Calculated properties

When NdCo2B2 in P21/c is calculated with r2SCAN meta-GGA, the plasma energy is 2.11 eV, the root-mean-square Fermi velocity is 2.22 ×10⁵ m/s, the ρ·λ is 26.4 ×10⁻¹⁶ Ω m², the ħω_p,min is 1.39 eV, the largest principal plasma frequency is 2.54 eV and the resistivity–mean free path product along the best axis is 20.4 ×10⁻¹⁶ Ω m². We ran r2SCAN meta-GGA on Sr2Mg3Zn4 in No. 64 and found that its plasma energy is 3.66 eV, its root-mean-square Fermi velocity is 5.04 ×10⁵ m/s, its ρ·λ is 20.0 ×10⁻¹⁶ Ω m², its ħω_p,min is 3.35 eV, its largest principal plasma frequency is 4.02 eV and its resistivity–mean free path product along the best axis is 17.1 ×10⁻¹⁶ Ω m². We ran r2SCAN meta-GGA on Nb14S5 in No. 62 and found that its plasma energy is 1.27 eV, its root-mean-square Fermi velocity is 1.43 ×10⁵ m/s, its ρ·λ is 47.4 ×10⁻¹⁶ Ω m², its ħω_p,min is 1.25 eV, its largest principal plasma frequency is 1.33 eV and its resistivity–mean free path product along the best axis is 42.8 ×10⁻¹⁶ Ω m². We ran r2SCAN meta-GGA on TaVB in Pnma and found that its plasma energy is 3.45 eV, its root-mean-square Fermi velocity is 3.12 ×10⁵ m/s, its ρ·λ is 14.0 ×10⁻¹⁶ Ω m², its ħω_p,min is 2.81 eV, its largest principal plasma frequency is 4.33 eV and its resistivity–mean free path product along the best axis is 8.89 ×10⁻¹⁶ Ω m².